DFT results

Zr$_{2}$Co$_{3}$Ru (P6$_{3}$/mmc) by r2SCAN => electronic DOS at the Fermi energy 0.81 per eV per atom
Ag$_{6}$Zn$_{7}$ (R-3m) by r2SCAN => electronic DOS at the Fermi energy 0.22 per eV per atom